- B6 Co20 Mn3 (Fm-3m, #225): DFT-r2SCAN bulk elastic modulus 201 GPa
- Ba2 Bi2 Gd5 Te5 (I4/mmm, #139): DFT-r2SCAN bulk elastic modulus 47 GPa
- Be3 Li1 Mg2 Sc1 Se10 Zn3 (Pm, #6): DFT-r2SCAN bulk elastic modulus 57 GPa
- CsBa11Th4Au24Zn8 (P6mm): DFT-r2SCAN bulk elastic modulus 53 GPa
- C3 Ga1 Zr4 (P6$_{3}$/mmc, #194): DFT-r2SCAN bulk elastic modulus 168 GPa
- B3 Ga1 Mo3 (Cmcm, #63): DFT-r2SCAN bulk elastic modulus 270 GPa
- Hf3 N8 Y5 (R-3m, #166): DFT-r2SCAN bulk elastic modulus 209 GPa
- H1 Se1 Zr2 (P4/nmm, #129): r2SCAN+rVV10 bulk elastic modulus 101 GPa
- Nb3 O6 Sc1 (P6$_{3}$/mcm, #193): DFT-PBEsol bulk elastic modulus 176 GPa
- Pb2 Se3 Sr2 Te1 (I4/mmm, #139): r2SCAN+rVV10 bulk elastic modulus 48 GPa
- PdSc4Ge3O14 (R-3m): DFT-r2SCAN bulk elastic modulus 229 GPa
- Mg14 Sn1 Te16 (Cm, #8): r2SCAN+rVV10 bulk elastic modulus 32 GPa
- Ca2 Sn1 Sr1 Te4 (Fmm2, #42): DFT-r2SCAN bulk elastic modulus 34 GPa
- Al1 Cu2 Pt1 (I-4m2, #119): r2SCAN+rVV10 bulk elastic modulus 190 GPa
- MgS2O7 (P-1): DFT-r2SCAN bulk elastic modulus 38 GPa
- C1 N2 O1 Zn2 (P-4m2, #115): DFT-r2SCAN bulk elastic modulus 112 GPa